{"formula": "Ca2FeSbO6", "sg": "P21/c", "xc": "DFT (LDA)", "remark": "not the ground state", "theoretical maximum gap around the Fermi energy [eV]": 0.632, "theoretical energy gap between occupied and unoccupied states [eV]": 0.632}
{"formula": "TiWCo3Al3", "sg": "P-4m2", "case": "Cr dopant on a W site (CrW), 1/4 substitution", "xc": "MACE-MPA-0 (machine-learned potential)", "energy of substitution [eV]": 0.10}
{"formula": "Ta2Nb5Rh", "sg": "I4/mmm", "case": "neutral Rh on the Nb site (RhNb) (next to 2 Nb, 2 Rh and 4 Ta), supercell of 32 atoms", "xc": "DFT (PBEsol)", "DOS within ~0.4 eV of E_F [states/eV per atom]": 0.827}
{"formula": "Ca3IrAl3Si2", "sg": "P-62m", "xc": "DFT (r2SCAN)", "formation energy per atom [eV per atom]": -0.61}
{"formula": "BaPdZn2", "sg": "Cmcm", "case": "(001) surface, 3.8 Å film", "xc": "r²SCAN+SOC", "work function φ [eV]": 3.49}
{"formula": "CrRu5Al4(110) surface", "sg": "P4/mmm", "case": "thickness t = 8.4 Å", "xc": "DFT (r2SCAN)", "magnetization M [μB per atom]": 0.22}
{"formula": "Ga3Bi", "sg": "P4mm", "case": "In dopant on a Bi site (InBi), 1/8 substitution", "xc": "DFT (r2SCAN)", "remark": "doubtful", "energy of substitution [eV]": -0.32}
{"formula": "Zr4TaC4", "sg": "I4/m", "case": "(100) surface, 14.5 Å film", "xc": "r²SCAN+SOC", "remark": "doubtful: it includes the strain energy of another functional's geometry", "surface energy σ [J/m²]": 2.37}